Computed values

At the r2SCAN+rVV10 level, C11H19ClN2Pd (P-1) shows a hole mass 8° off the a-axis of 20 m_e.